DFT results

BaCaAsI (space group Pmm2), in the BaCaPI lattice by PBEsol -> hole mass (harmonic mean over directions) 1.035 m_e
PbSiN2 (space group P3m1) by PBE+D3(BJ) -> hole mass (harmonic mean over directions) 0.439 m_e
RbInH4 (space group I-4m2) by PBE+D3 -> hole mass (harmonic mean over directions) 0.876 m_e
WMoSeTe2S (space group P3m1), biaxially strained by +1.5% in the (0001) plane, cell otherwise fixed by PBEsol -> hole mass (harmonic mean over directions) 0.876 m_e
ordered MoS0.25Se1.75 (space group Pm), +1.2% [100] uniaxial strain by GFN1-xTB (tight binding) (remark: doubtful: it relaxed to a cell whose proportions differ from the given one's by over 8%) -> hole mass (harmonic mean over directions) 1.240 m_e, energy relative to the unstrained cell 1.057 meV/atom, uniaxial stress, positive in tension 1.391 GPa
lithium potassium molybdate (space group Cm) by PBE (remark: doubtful) -> hole mass (harmonic mean over directions) 5.046 m_e
AgReS4 (space group I41/amd) by SCAN -> hole mass (harmonic mean over directions) 1.810 m_e
Cd2Zn3S5 (space group R3m), -3% biaxial strain in the (11-20) plane, other dimensions held by PBEsol -> hole mass (harmonic mean over directions) 0.434 m_e, energy relative to the unstrained cell 21.86 meV/atom, mean in-plane stress, positive in tension -5.487 GPa